With DFT-HSE06, we obtain for the (11-20) surface of TaNb2WC4 in R3m (6.3 Å film) a work function of 4.14 eV.
With mBEEF, we obtain for hexagonal Sc3Hf3MnBi2 in P-62m a density of states within about 0.4 eV of the Fermi level of 0.783 states/eV per atom, a spin polarisation near the Fermi level of 25.09 % and a largest spin moment on one atom of 2.361 μB.
With DFT-HSE06, we obtain for the (001) surface of tetragonal ZrCuGe in P4/nmm (6.7 Å film) a work function of 3.30 eV.
With MACE-MPA-0 (machine-learned potential), we obtain for tetragonal Ti5Cu2Ni in I4/mmm an elastic Debye temperature of 351.2 K.
With DFT-HSE06, we obtain for a neutral S-on-W antisite defect in a sheet of WMoS3Se (36-atom cell, from the pure elements) a formation energy of 6.66 eV.
Calculations on the (10-10) surface of trigonal GaSiO3 in P-31m (8.1 Å film) with MS-B86bl yield a computed smallest direct gap of 3.541 eV.
With vdW-DF2, we obtain for a thin film exposing the (001) face of MoIr2 (about 11 Å thick ({0001} on the underlying hexagonal axes), with Rh for the outermost Ir) a work function of 4.72 eV.
With HSE12, we obtain for a Li atom occupying a Mg lattice site in trigonal MgYAlGe2 in P3m1 (11.1% Li) a density of states within about 0.4 eV of the Fermi level of 0.099 states/eV per atom.